First-principles data

optB88-vdW gives Sn8SSe5Te2 (Pm) a hole effective mass (harmonic mean over directions) of 0.391 mₑ.
PBE+SOC predicts that a two-dimensional (2D) nanosheet of WSSe (P3m1) (2 layers) has a hole effective mass (harmonic mean over directions) of 0.806 mₑ.